Task: estimate the HSE result for the Y4Sc3 (101) surface in #139 (t_film = 10.2 Å) (remark: doubtful: it includes the strain energy of another functional's geometry).
Answer: surface energy 1.07 J/m2

Q: What does optB88-vdW give for the Mg3PtAl3Ge2 (10-10) surface in #189 (t_film = 17.5 Å)?
A: The work function is 4.18 eV.